Simulation summary

ZrNb2MoS8 [Imm2], neutral missing S atom (site 4 of 4), 24-atom cell by rVV10 (remark: doubtful) -> total magnetization of the cell 0.549 μB
MgZn5SeTe5 [P3m1], Au substituting for Mg, 1 in 4 by r²SCAN (remark: doubtful) -> total magnetization of the cell 0.333 μB, largest local spin magnetic moment μ_spin 0.066 μB
Ag2Cr3TaS8 [R-3m], neutral Cr vacancy, 28-atom cell by r2SCAN+rVV10 (remark: doubtful: the moment doesn't fit the electron count, so bands are partly filled on this k-mesh) -> total magnetization of the cell 12.17 μB, largest local spin magnetic moment μ_spin 2.908 μB
NiIn2SnO6 [R3], neutral native In interstitial, 40-atom cell by PBEsol (remark: doubtful: the moment doesn't fit the electron count, so bands are partly filled on this k-mesh) -> total magnetization of the cell 6.17 μB, largest local spin magnetic moment μ_spin 1.448 μB
zircon-type HfSiO4, substitutional vanadium impurity at the Si site, 1 in 8 by PBEsol -> total magnetization of the cell 1 μB, largest local spin magnetic moment μ_spin 0.712 μB
SrNi6P2 [P4/mmm], neutral Ni-on-P antisite, 36-atom cell by r²SCAN (remark: doubtful) -> total magnetization of the cell 7.938 μB
La3BiO6 [R-3], substitutional Br impurity at the O site (site 2 of 2), 1 in 24 by PBEsol -> total magnetization of the cell 1 μB, largest local spin magnetic moment μ_spin 0.133 μB
NaC2O2 [P21/c], substitutional N impurity at the O site (4-fold site), 12.5% N by PBEsol -> total magnetization of the cell 1 μB, largest local spin magnetic moment μ_spin 0.244 μB
α-Li2O, substitutional Mn impurity at the Li site, 1 in 32 by DD-RSH-CAM (remark: doubtful) -> total magnetization of the cell 6 μB
CaLa2Se4 [P2/m], neutral Ca-on-La antisite (site 1 of 2), 28-atom cell by LDA (remark: doubtful) -> total magnetization of the cell 0.338 μB, largest local spin magnetic moment μ_spin 0.077 μB
PbClBr [Pnma], Bi substituting for Pb, 1 in 8 by EV93 -> total magnetization of the cell 0.997 μB, largest local spin magnetic moment μ_spin 0.472 μB
Cs3H2Br [P-3m1], neutral H vacancy, 24-atom cell by optB88-vdW -> total magnetization of the cell 1 μB, largest local spin magnetic moment μ_spin 0.135 μB